First-principles data

vdW-DF3-opt2 run on Zr2TiNbN4 (space group P4mm), (110) surface, 11.1 Å film finished: calculated band gap E_g = 0.00 eV